Calculations on InNi₃Sc₄ in C2/m with HSEsol+SOC yield a theoretical band gap of 0.00 eV. With TASK, we obtain for the (11-20) facet of LaCsSTe in R3m (11.2 Å thick layer) an electron affinity χ of 1.10 eV. Calculations on In₂TlRbI₃Cl in Pm with PBEsol yield an ε_∞ (isotropic average) of 5.271 and an orientationally averaged refractive index in the long-wavelength limit of 2.296. With PBEsol, we obtain for the (11-20) surface of Cs2KI3 in P-3m1 (7.9 Å film) an electron affinity χ of 1.72 eV. With PBEsol+D3(BJ), we obtain for AuCuCs₂Cl₆ in I4/mmm a theoretical band gap of 0.00 eV. Calculations on the (010) surface of Al2Ge2O7 in P21/c (4.8 Å film) with HSE06 yield a theoretical band gap of 4.89 eV. Calculations on the (110) facet of Zn₂HgS₃ in P2₁ (7.6 Å thick layer) with LDA (remark: doubtful: it includes the strain energy of another functional's geometry) yield a surface energy of 0.45 J m⁻². Calculations on a neutral S antisite on the Se site in In₅AgS₄Se₄ in P-42m (28-atom cell, chemical potentials of the pure elements) with LDA (remark: doubtful: it includes the strain energy of another functional's geometry) yield an E_f of -0.23 eV. With HSE03, we obtain for the (100) facet of Ag₃PTe₄ in Pmn2₁ (13.0 Å thick layer) an electron affinity χ of 3.63 eV. Calculations on a Hf-for-Zr substitution (site 1 of 3) in TiZr₅N₆ in C2/m (1 in every 15 substituted) with HSE06 (remark: doubtful: it includes the strain energy of another functional's geometry) yield an energy of substitution of 0.09 eV. Calculations on Cr₂CoTe₄ in C2/m with HSE06 yield a DOS near E_F (about ±0.2 eV) of 0.232 states/eV per atom, a DOS spin polarization near E_F of 27.98 % and a maximum local spin moment of 3.466 Bohr magnetons. With PBEsol, we obtain for the (100) facet of Ni₄Ta₃ in I4/mmm (6.3 Å thick layer) a surface energy of 3.17 J m⁻². Calculations on the (0001) facet of RhIr₃ in P6₃/mmc (4.4 Å thick layer) with LDA yield a theoretical band gap of 0.00 eV. Calculations on In₂CuNiPd in P3m1 with MACE-MPA-0 (machine-learned potential) yield a wavenumber of the lowest-lying optical phonon at the Brillouin zone centre (negative if imaginary) of 68.61 cm-1. Calculations on GaAg₂S₃ in Cc with r2SCAN-L yield a theoretical band gap of 0.00 eV. Calculations on a neutral Nb monovacancy in NbBa₃NaO₆ in R-3c (44 atoms per supercell) with r2SCAN yield a mean radial shift ⟨Δr⟩ of the defect's first neighbours (negative if inward) of 0.258 Å and a maximum host-atom displacement of 0.275 Å. Calculations on the (100) facet of In₃Y₄Mg in I4/mmm (7.9 Å thick layer) with N12 yield a DOS near E_F (about ±0.2 eV) of 1.123 states/eV per atom. With PBEsol, we obtain for the (100) facet of Ag₃Au₄Pd in I4/mmm (8.1 Å thick layer) a work function φ of 4.89 eV. Calculations on the (11-20) facet of OsCoF₆ in R-3 (7.8 Å thick layer) with HSE06 yield a theoretical band gap of 2.05 eV. Calculations on neutral C in an interstitial position in GaZn₃Ag₁₂ in P4/mmm (32 atoms per supercell) with HSE12s (remark: doubtful) yield a DOS near E_F (about ±0.4 eV) of 0.222 states/eV per atom. With PBEsol, we obtain for S substituting for O (site 4 of 8) in Mg3Cd2Zn3O8 in Cm (1 in 16) a theoretical largest eigenvalue gap in the neighborhood of the Fermi level of 0.732 eV and a theoretical energy gap between occupied and unoccupied states of 0.732 eV. With vdW-DF-C09, we obtain for the (100) facet of CuAg in P4/nmm (8.5 Å thick layer) a DOS near E_F (about ±0.2 eV) of 0.304 states/eV per atom. Calculations on the (010) facet of GaAuAg₂F₆ in C2/m (17.1 Å thick layer) with WC (remark: doubtful: it includes the strain energy of another functional's geometry) yield a surface energy of 0.30 J m⁻². With HSE12, we obtain for a Sb-for-W substitution in D019 Ir₃W (16.7% Sb doping) a DOS near E_F (about ±0.4 eV) of 0.376 states/eV per atom. With MACE-MPA-0 (machine-learned potential), we obtain for Ag₂Pd in Pnma a formation enthalpy of -0.02 eV per atom. With PBEsol+D3(BJ), we obtain for the (100) facet of AlInCu₂Te₄ in I-4 (15.2 Å thick layer) an ionization potential of 4.68 eV. With PBEsol, we obtain for Ga₂Zn₂SrBa₂ in R-3m a formation enthalpy of -0.31 eV per atom. With HSEsol+SOC, we obtain for the (010) facet of W₃HfC₄ in C2/m (6.2 Å thick layer) (remark: doubtful: it includes the strain energy of another functional's geometry) a surface energy of 3.18 J m⁻². Calculations on the (010) facet of In₂CdCu₂Se₅ in Cm (4.1 Å thick layer) with r2SCAN yield a mean nearest-neighbor separation of 2.416 Å, a film thickness measured between the outermost atomic centers of 3.233 Å and a shortest interatomic contact of 2.353 Å. With PBEsol, we obtain for Ir substituting for Rh in WRh3 in P63/mmc (1 in 18) an energy of substitution of -0.12 eV. With PET-OMat-S (machine-learned potential), we obtain for a neutral Al antisite on the Pd site (8-fold site) in Al₂Pd₄Mg₃ in P-3m1 (36-atom cell, chemical potentials of the pure elements) an E_f of 1.52 eV. Calculations on the (100) facet of RuWV₄ in Cmmm (8.4 Å thick layer) with PBEsol yield a surface energy of 3.15 J m⁻².